DFT results

formula; space group; system; measured; method; remark; γ_surf [J m-2]
(11-20) rhombohedral alumina surface; R3m; 9.1 Å thick layer; Al2O3 (phase not stated): mean surface energy = 0.905 J/m² (face); rigid-ion Morse (force field); -; 2.47
(110) tetragonal CsTlClI surface; P4mm; 10.2 Å thick layer; -; LDA; doubtful: it includes the strain energy of another functional's geometry; 0.13
(11-20) AlB2-type vanadium diboride surface; -; 6.0 Å thick layer; -; PBEsol; doubtful: it includes the strain energy of another functional's geometry; 3.54
(111) tungsten surface; -; 7.3 Å thick layer; W (Im-3m): mean surface energy = 2.8 J/m² (solid-vapor surface); EAM (force field); -; 3.33
(11-20) trigonal ordered Sc0.5In0.5N surface; P3m1; 3.5 Å thick layer; -; PET-MAD-S 1.6 (machine-learned potential); -; 1.45
rock-salt LaSe; Fm-3m; (110) surface, 10.6 Å film; -; LDA; -; 1.12
(10-10) hexagonal HfSiC2 surface; P63mc; 11.7 Å thick layer; -; PBE; -; 1.30
(100) orthorhombic CoCuGe2 surface; Pmn21; 7.0 Å thick layer; -; r2SCAN; -; 1.48
(001) copper surface; -; 14.3 Å thick layer; Cu (fcc, Fm-3m): mean surface energy = 1.7 J/m²; r2SCAN+rVV10; doubtful: it includes the strain energy of another functional's geometry; 1.98
(100) orthorhombic AlB2N2P surface; Imm2; 4.0 Å thick layer; -; PBEsol; -; 1.31
(100) tetragonal ordered Si2.5Ge1.5C surface; I-4m2; 5.4 Å thick layer; -; PBE; -; 0.98
(001) MnP-type palladium monogermanide surface; Pnma; 9.5 Å thick layer; -; PET-OMAD-S (machine-learned potential); -; 1.31
Hg3Se2Te; Imm2; (010) surface, 20.4 Å film; -; Stillinger-Weber (force field); -; 0.51
(110) tetragonal chromium disilicide surface; I4/mmm; 4.3 Å thick layer; -; r2SCAN; doubtful: it includes the strain energy of another functional's geometry; 2.10
(110) zinc blende aluminum phosphide surface; -; 9.7 Å thick layer; -; MACE-MPA-0 (machine-learned potential); -; 0.86
(010) h-TiAl2 surface; -; 12.1 Å thick layer; -; EAM (force field); -; 1.09